First-principles data

| Compound | Symmetry | Case | Theory | Remark | Result |
|---|---|---|---|---|---|
| adsorbate-free Si(100) with buckled Si-Si dimers in a p(2×2) arrangement | - | surface Si atom (bonded to 3 Si, and to B of the adsorbate; 0.2 Å below the adsorbate-free surface's top heavy atom) beside reacted B2H6 (rearranged), adsorption density 0.85 nm⁻² | HSE06 ΔSCF on r2SCAN+rVV10 geometries | its lab check passed, but had no case like this; other products may be lower | Si 2p3/2 binding energy (referenced to the vacuum level of the adsorbate-free surface, calibrated to one measured line) 104.15 eV; ΔE_B(Si 2p3/2) relative to the substrate line -0.14 eV |
| clean NiSi(010) facet (space group No. 62 in the Pnma setting, shortest lattice vector b) | - | HfCl4 adsorbed on a full inhibitor layer of aniline (bound by aniline → C6H6N* + H*; 2.7 per nm²), 1.13 nm² supercell | transition-state theory on r2SCAN+rVV10 | not checked against measurements; the slab has a lower form; with estimated vibrations | E_a(molecular desorption, 250 °C) in the Arrhenius rate law 1.17 eV; log10(A_des / s⁻¹) for molecular desorption at 250 °C 18.0; log10 of the rate constant for non-dissociative desorption in s⁻¹ at 150 °C 4.1; log10 of the rate constant for non-dissociative desorption in s⁻¹ at 250 °C 6.7; log10 of the rate constant for non-dissociative desorption in s⁻¹ at 350 °C 8.5 |
| Ru interstitial in a-In2O3 | - | charge state q = +4, arithmetic mean over cells | HSE06 on r2SCAN geometries | not checked against measurements; a learned potential made the glass; charge or spin leaves the guest in some cells; an electronic state is unsure; a saddle is unconfirmed; a lower path may be missing | activation barrier for moving 10 Å from the ground-state site 5.29 eV |
| O2 interstitial in amorphous In-Ga oxide with a cation ratio of In:Ga = 2:1 | - | at a site beside a void where it rests at charge 0 as a triplet O2 molecule, with O bonded to Ga at 2.33 Å, and O bonded to In at 2.41 Å | HISS | a learned potential made the glass; not checked against measurements, and a related check on crystals missed; one site in one model; includes a lasting rearrangement of the glass | effective two-electron correlation energy (U_eff) 1.33 eV |
| SiOCH model surface of methylated a-SiO2 (2.8 Si-CH3/nm², 1.4 OH/nm²) | - | (dimethylamino)dimethyl(octyl)silane adsorbed, cell footprint 2.90 nm², gas pressure set to 10 Pa | transition-state theory on optB88-vdW//r2SCAN+rVV10 | not checked against measurements; one patch of a glass that a learned potential made; the slab may have a lower form | base-10 logarithm of the equilibrium fractional coverage of the intact adsorbate at 250 °C, without reactions -4.1 |
| adsorbed SiHF3 on the Ru/Si-terminated (110) surface of CsCl-type RuSi | - | - | optB88-vdW//rev-vdW-DF2 | the same calculation in rev-vdW-DF2 missed its lab check; a pose with a barely broken bond is lower; some starts fell apart, so it may be short-lived | E_ad (negative = bound) -0.27 eV; formation energy referenced to gas-phase HF, SiH4 and H2 -4.34 eV |
| the gas-phase dissociation Mo(NtBu)2H2 → Mo(NtBu)H2 + NtBu | - | - | ωB97M-V//ωB97X-D3(BJ) | not checked against measurements; the double hybrid and the other functionals disagree | bond dissociation energy at 0 K 4.88 eV |
| (111)-oriented CoSi2 with a bare surface ending in the atomic planes Si, Co, Si | - | Cl atom (bonded to Si; one of 2 alike) of intact adsorbed SiCl2, adsorption density 0.91 nm⁻² | RPBE ΔSCF on r2SCAN+rVV10 geometries | its lab check passed, but had no case like this | Cl 2p3/2 BE (vs. E_F, one-point calibration to experiment) 198.95 eV |
| vacancy-compensated Sm-doped Hf0.5Zr0.5O2 (monoclinic, P21/c) with 18.8% Sm on cation sites and 4.69% vacancies on O sites | - | fully relaxed, single Hf13Zr13Sm6O61 SQS | HSE06 on r2SCAN+rVV10 geometries | not checked against measurements; 4f levels left out | calculated bandgap energy (counting any defect levels) 5.28 eV |
| dissociation of adsorbed SiF3 into adsorbed SiF2 and F on W(110) | - | - | rev-vdW-DF2 | this method missed its lab check | E_TS − E_IS, with the adsorbed reactant as initial state 0.60 eV |
| In-Ga-Zn oxide (amorphous, 1:4:1 metal atomic ratio) | - | H atom (neighbours Ga at 1.54 Å (which has 3 O); nearest O at 2.31 and 2.63 Å) at an O vacancy holding one H (charge -1; as H on metal; the missing O was bonded to 1 In and 2 Ga; nearest metals Ga at 1.5 Å, In at 1.6 Å, Ga at 2.3 Å, Ga at 3.3 Å and Zn at 3.6 Å) | HSE06 on r2SCAN geometries | such values missed their lab check, which had only other elements; a learned potential made the glass; metals trap two of the electrons, and in HSE06 such forms are almost never as stable as charge +1 | ²H quadrupole coupling constant C_Q 0.079 MHz; electric field gradient asymmetry parameter 0.09 |
| C6* (chain) → CCCC* + C2* on Si-terminated NbSi2(10-12) | - | chain-C6: a chain of bare carbon atoms | harmonic transition-state theory on rev-vdW-DF2 | this method missed its lab check on barriers | lg(k_fwd/s⁻¹) at 200 °C 4.1; lg(k_fwd/s⁻¹) at 300 °C 5.8; lg(k_fwd/s⁻¹) at 400 °C 7.0; log10 of the backward rate constant in site⁻¹ s⁻¹ at 300 °C and unit coverages 4.9 |
| Si-Si bond hydrolysis (Si cluster model: Si(SiH3)(OH)2-SiH3, assisting ion: F⁻, solvent: water) | - | plus 3 explicit H2O, etchant conc. 1 M, proceeding associatively | LC-ωPBE-D3(BJ)/SMD//B3LYP-D4 | this method missed its lab check; the change with temperature is unreliable | log10 of the per-bond transition state theory rate in s⁻¹ at 80 °C in 1 M etchant -1.0 |
| isolated neutral B–Fe diatomic system | - | lowest-lying state found, classical elastic scattering, repulsive part of the interaction, Fe initially at rest, vs. B lab kinetic energy | scalar-relativistic r2SCAN | not checked against measurements | stopping cross section due to elastic nuclear collisions at 119 eV 55.8 eV Å²; stopping cross section due to elastic nuclear collisions at 358 eV 95.3 eV Å²; stopping cross section due to elastic nuclear collisions at 1194 eV 140 eV Å²; stopping cross section due to elastic nuclear collisions at 3581 eV 169 eV Å² |
| dissociation of adsorbed SiH3 into adsorbed SiH2 and H on Cu(111) | - | - | rev-vdW-DF2 | not checked against measurements | energy of reaction with all species adsorbed separately 0.10 eV |
| amorphous GaZnO_x (Ga/Zn = 1/5) | - | O atom (bonded to 5 Zn at 1.92 to 2.31 Å), undefected host, quenched structure no. 2 | r2SCAN | such values missed their lab check; a learned potential made the glass | nuclear quadrupole coupling constant C_Q of ¹⁷O -1.63 MHz; electric field gradient asymmetry parameter 0.78 |
| β-Si3N4 | P63/m, hexagonal | B-vacancy pair (B_{Si}–Va_{N}), charge 0, Cs symmetry, atom: the defect's B, with 3 N as neighbours | r2SCAN | - | largest principal self-force constant with all other atoms frozen 38.0 eV/Å²; intermediate principal value of the onsite force-constant tensor Φ_ii (all other atoms clamped) 33.4 eV/Å²; smallest eigenvalue of the on-site force-constant matrix with all other atoms held fixed 14.1 eV/Å² |
| rutile NbO2 | - | r²SCAN geometry | HSE06 | the lattice has imaginary phonons at 295 K in one or more functionals | resistivity–mean free path product for transport along a, constant-λ approximation 31.6 ×10⁻¹⁶ Ω m²; product of bulk resistivity and electron mean free path for current along c, with constant mean free path 6.89 ×10⁻¹⁶ Ω m²; ρ_0λ from the directionally averaged conductivity in the constant-mean-free-path approximation 14.4 ×10⁻¹⁶ Ω m² |
| a free-standing (011) film of 8 cation layers cut from polar orthorhombic (Pca21) HfO2 | - | polar axis c, at -3% biaxial strain, bare | r2SCAN+rVV10 | not checked against measurements; it may have no barrier to the lower form; only metastable | interlayer separation Δz between cation planes 1 and 2 (plane 1 at the positive polar surface) 1.908 Å; interlayer separation Δz between cation planes 2 and 3 (plane 1 at the positive polar surface) 1.818 Å; interlayer separation Δz between cation planes 3 and 4 (plane 1 at the positive polar surface) 1.787 Å; interlayer separation Δz between cation planes 4 and 5 (plane 1 at the positive polar surface) 1.875 Å; interlayer separation Δz between cation planes 5 and 6 (plane 1 at the positive polar surface) 1.778 Å; interlayer separation Δz between cation planes 6 and 7 (plane 1 at the positive polar surface) 1.984 Å |
| an isolated pair of neutral S and Os atoms | - | lowest electronic state found, relative to the separate atoms | scalar-relativistic Hartree-Fock | not checked against measurements; lacks spin-orbit coupling, which matters here | E_int at R = 1 Å 129.1 eV; E_int at R = 1.1 Å 81.33 eV; E_int at R = 1.2 Å 51.10 eV; E_int at R = 1.3 Å 31.67 eV; E_int at R = 1.4 Å 19.35 eV; E_int at R = 1.5 Å 11.43 eV |
| tetragonal (P42/nmc) ZrO2 co-doped with Y on 12.5% and Ti on 6.25% of the cation sites, with compensating vacancies on 3.12% of the O sites | - | fully relaxed, single Zr26Y4Ti2O62 SQS | r2SCAN | the same calculation in r2SCAN+rVV10 missed its lab check; the polar phase is strongly distorted | energy relative to the polar orthorhombic Pca2_1 phase -24.0 meV per formula unit |
| amorphous InZnO_x (In/Zn = 1/3) | - | Zn atom (bonded to 4 O; 3.49 Å from the defect) at an O vacancy holding one H (charge -1; as H on metal; the missing O was bonded to 1 In and 3 Zn; nearest metals Zn at 1.5 Å, Zn at 2.0 Å, Zn at 2.1 Å, In at 2.1 Å and In at 3.5 Å) | HSE06 on r2SCAN geometries | such values missed their lab check; a learned potential made the glass; it may ionize in a larger cell; metals trap two of the electrons, and in HSE06 such forms are almost never as stable as charge +1 | nuclear quadrupole coupling constant C_Q of ⁶⁷Zn 20.9 MHz |
| Ta | Im-3m | free-standing 1.87 nm thick (110) film, 8 atomic layers | PBEsol on rescaled r2SCAN geometries | not checked against measurements | energy per atom relative to the bulk crystal at 0 K 0.307 eV/atom; excess energy per unit nominal surface area at 0 K 2.58 J m⁻² |
| low-density non-crystalline InGaZnO4 (mass density 4.75 g/cm³) | - | In atom (bonded to 5 O; 3.59 Å from the defect) at an O vacancy holding one H (charge +1; as H on metal; the missing O was bonded to 2 In and 1 Zn; nearest metals In at 1.7 Å, In at 2.4 Å, Ga at 3.1 Å, Zn at 3.3 Å and In at 3.6 Å) | r2SCAN | such values missed their lab check, which had only other elements; a learned potential made the glass | ¹¹⁵In NMR quadrupolar coupling parameter C_Q 351 MHz; electric field gradient asymmetry parameter 0.24 |
| Si0.5Ge0.5(100)-(2×1), with one H on each dimer atom | - | reaction Ge2H6 → GeH2(GeH3)* + H* (opening one of the surface's Si-Ge bonds), 1.22 nm² cell | HSE06-D3(BJ)//r2SCAN+rVV10 | not checked against measurements; one random arrangement of the alloy | reaction energy from the separated reactants to the adsorbed products -0.70 eV |
| adsorbate-free Ge(100) with buckled Ge-Ge dimers in a p(2×2) arrangement | - | Ga atom (in C2H6Ga; bonded to 2 C, and to Ge of the surface) of reacted GaMe3 (split into C2H6Ga (on Ge) and CH3 (on Ge)), adsorption density 0.78 nm⁻² | PBEsol ΔSCF on r2SCAN+rVV10 geometries | not checked against measurements; other products may be lower | Ga 2p3/2 BE shift vs. Ga with 3 C neighbors in gaseous Me3Ga -1.46 eV |
| O_i in an Pt(111)/a-ZrO2/Pt(111) stack | - | electrode side of interface 1, 3.7 Å from the interface, 9.9×10¹³ /cm² | LAK | one site in one model; run without spin; only its sign was checked against measurements | shift of the metal/oxide barrier for electrons (positive toward higher effective work function) -0.10 eV |
| clean Ru(0001) surface | - | C atom (in C5H7CuO2; bonded to 3 H and C; C-C 1.51 Å) of the adsorbed product of the step Cu(acac)2 → Cu(acac)* + acac*, adsorption density 0.99 nm⁻² | RPBE ΔSCF on r2SCAN+rVV10 geometries | not checked against measurements; the product may have lower forms | ΔE_B(C 1s) relative to C bound to 4 H in CH4(g), with the adsorbate-free work function φ added to the Fermi-referenced E_B -1.17 eV |
| ZnF2(110) surface | - | reaction Zn* + 2 F* + SiH4(g) → Zn vacancy + ZnHF(g) + SiH3F(g) at a top Zn atom (originally bonded to 5 F), 1.65 nm² surface cell | r2SCAN+rVV10 | this method missed its lab check on which materials etch | net reaction energy per atom removed 3.12 eV |
| reaction Al(CH3)3* → Al(CH3)2* + CH3* on Al/Ni-terminated NiAl(110) precovered with 1.2 acac per nm² | - | 1.64 nm² cell, acac: acetylacetonate | RPBE//rev-vdW-DF2 | the reactant is unbound in this method, so this means little | E_TS − E_IS, with the adsorbed reactant as initial state 0.10 eV |
| electron-induced dipolar dissociation of gaseous V(NH2)2 into V(NH2)⁺ and NH2⁻ | - | - | ωB97M-V//ωB97X-D3(BJ) | not checked against measurements | E_th (thermochemical, 0 K) 9.54 eV |
| amorphous InGaO_x (In/Ga = 1/1) | - | O atom (bonded to 3 In and 1 Ga; 3.19 Å from the defect) at an O vacancy (charge 0; the missing O was bonded to 4 In; nearest metals In at 1.7 Å, In at 2.1 Å, In at 2.5 Å, In at 2.6 Å and Ga at 3.8 Å) | r2SCAN | not checked against measurements; a learned potential made the glass; includes a lasting rearrangement of the glass; with the core hole its sign may differ | initial-state ΔBE(O 1s) vs. the O mean in the defect-free film -0.15 eV; initial-state oxygen 1s core-electron binding energy minus that of the same atom without the defect 0.01 eV |